DFT results

[ωB97M-V//ωB97X-D3(BJ)] gas-phase electron-impact dissociative ionization e + CuCl(NH2) → CuCl⁺ + NH2 + 2e (remark: not checked against measurements; the double hybrid and the other functionals disagree): Eth (thermochemical, 0 K) = 12.32 eV
[ωB97M-V//ωB97X-D3(BJ)] the gas-phase dissociative electron attachment e⁻ + AlH2(iBu) → AlH2 + iBu⁻ (remark: not checked against measurements): Eth (thermochemical, 0 K) = 3.33 eV
[PBE0-D3(BJ)//ωB97X-D3(BJ)] the gas-phase ion-pair formation e⁻ + MoF5(SH) → MoF4(SH)⁺ + F⁻ + e⁻ (remark: not checked against measurements): Eth (thermochemical, 0 K) = 9.37 eV
[CCSD(T)//ωB97X-D3(BJ)] the gas-phase dissociative ionization e⁻ + AlMe2(OiPr) → AlMe2 + OiPr⁺ (rearranged) + 2 e⁻ (remark: not checked against measurements): Eth (thermochemical, 0 K) = 10.85 eV
[CCSD(T)//ωB97X-D3(BJ)] electron-impact dissociative attachment of ZrCl3I gas forming ZrCl2I and Cl⁻ (remark: not checked against measurements): Eth (thermochemical, 0 K) = 1.36 eV
[B2GP-PLYP-D3(BJ)//ωB97X-D3(BJ)] gas-phase reaction e + RuHCl3 → RuCl3 + H⁺ + 2e (remark: not checked against measurements; a ground state's spin is unsure): Eth (thermochemical, 0 K) = 15.99 eV
[CCSD(T)//ωB97X-D3(BJ)] the gas-phase dissociative electron attachment e⁻ + EtNH2 → CH2NH2⁻ + CH3, parent molecule: ethylamine (remark: not checked against measurements): Eth (thermochemical, 0 K) = 3.97 eV
[CCSD(T)//ωB97X-D3(BJ)] gas-phase reaction e + ReOBr → ReO + Br⁺ + 2e (remark: not checked against measurements; some of this molecule's thresholds have a large triples correction; a ground state's spin is unsure; lacks the spin-orbit correction): Eth (thermochemical, 0 K) = 15.73 eV
[CCSD(T)//ωB97X-D3(BJ)] gas-phase dissociative ionization e⁻ + GeH2MeCl → GeH2Cl⁺ + CH3 + 2 e⁻ (remark: not checked against measurements): Eth (thermochemical, 0 K) = 11.38 eV
[B2GP-PLYP-D3(BJ)//ωB97X-D3(BJ)] gas-phase OH⁺ formation via e⁻ + BCl(OH) → BCl + OH⁺ + 2e⁻ (remark: not checked against measurements): Eth (thermochemical, 0 K) = 17.63 eV
[B2GP-PLYP-D3(BJ)//ωB97X-D3(BJ)] the gas-phase ion-pair formation e⁻ + AsCl2(SH) → AsCl2⁺ + SH⁻ + e⁻ (remark: not checked against measurements): Eth (thermochemical, 0 K) = 8.88 eV
[r2SCAN-D4//ωB97X-D3(BJ)] dissociative electron attachment to gas-phase IrOF3 yielding IrOF2⁻ + F (remark: not checked against measurements): Eth (thermochemical, 0 K) = 0.40 eV
[PBE0-D3(BJ)//ωB97X-D3(BJ)] gas-phase reaction e + SiBr2I2 → SiBrI2 + Br⁺ + 2e (remark: not checked against measurements): Eth (thermochemical, 0 K) = 15.31 eV
[B2GP-PLYP-D3(BJ)//ωB97X-D3(BJ)] reaction SiF4(NH3)(g) + e⁻ → SiF4⁻(g) + NH3(g) (remark: not checked against measurements): Eth (thermochemical, 0 K) = 0.69 eV
[ωB97M-V//ωB97X-D3(BJ)] gas-phase dissociative ionization e⁻ + As(OMe) → As⁺ + OCH3 + 2 e⁻ (remark: not checked against measurements; an atom's spin-orbit lowering may be too small): Eth (thermochemical, 0 K) = 12.29 eV
[r2SCAN-D4//ωB97X-D3(BJ)] gas-phase dissociative ionization e⁻ + CuCp → Cu⁺ + Cp + 2 e⁻ (remark: not checked against measurements): Eth (thermochemical, 0 K) = 10.49 eV